When an O atom (bonded to 1 In and 3 Ga; to 3 Ga without the defect; 2.66 Å from the defect) at interstitial H (charge -1; as H on metal; nearest metals Ga at 1.5 Å, Zn at 2.7 Å, Ga at 2.8 Å, Ga at 3.0 Å and In at 3.0 Å) in low-density amorphous InGaZnO4 (5.24 g/cm³) is calculated with LAK on r²SCAN geometries (remark: such values missed their lab check; a learned potential made the glass; usually not the lowest form at this charge), the ¹⁷O C_Q is 2.61 MHz.